DFT results

compound; space group; system; functional; remark; surface energy [J/m2]
monoclinic AuCoHf2; P21/m; (010)-oriented surface, 8.3 Å thick film; HSE06; doubtful: it includes the strain energy of another functional's geometry; 2.02
hexagonal CoCu2Ni; P-6m2; (11-20)-oriented surface, 4.9 Å thick film; EAM (force field); -; 1.90
SnGe2Se2Te; Cmc21; (110) surface, 17.1 Å film; HSEsol; doubtful: it includes the strain energy of another functional's geometry; 0.14
Al5Se8; F-43m; (001) surface, 10.4 Å film; PET-OMat-S (machine-learned potential); -; 0.05
hexagonal AsC2Cr4Ge; P-6m2; (11-20)-oriented surface, 7.3 Å thick film; PET-OMat-S (machine-learned potential); -; 1.93
tetragonal F6Li2Pt; P42/mnm; (100)-oriented surface, 7.0 Å thick film; PET-MAD-S 1.6 (machine-learned potential); -; 1.34
monoclinic In2O5Sr2; C2/m; (100)-oriented surface, 14.4 Å thick film; mBEEF; doubtful: it includes the strain energy of another functional's geometry; 0.54
tetragonal Hf5Te4; I4/m; (110)-oriented surface, 15.0 Å thick film; r2SCAN+rVV10; -; 0.75
monoclinic AsHSr; P21/m; (110)-oriented surface, 9.5 Å thick film; HSE06; -; 0.32
tetragonal F3InTl; I4/mmm; (100)-oriented surface, 8.6 Å thick film; PET-OMAD-S (machine-learned potential); -; 0.27
tetragonal NbSiY; P4/nmm; (001)-oriented surface, 15.4 Å thick film; LDA; doubtful: it includes the strain energy of another functional's geometry; 1.14
rhombohedral ordered ZnS0.5Te0.5; R3m; (11-20)-oriented surface, 4.0 Å thick film; WC; -; 0.29
monoclinic O5Sc2Sr2; C2/m; (010)-oriented surface, 8.2 Å thick film; HISS; doubtful: it includes the strain energy of another functional's geometry; 1.09
orthorhombic HgSSeZn; P2221; (110)-oriented surface, 16.3 Å thick film; PET-MAD-S 1.6 (machine-learned potential); -; 0.29
orthorhombic CuF3Na; Pnma; (001)-oriented surface, 8.1 Å thick film; HSE12s; doubtful: it includes the strain energy of another functional's geometry; 0.35
monoclinic Cu2Rb2S4Zr; C2/m; (010)-oriented surface, 5.7 Å thick film; r2SCAN; -; 0.57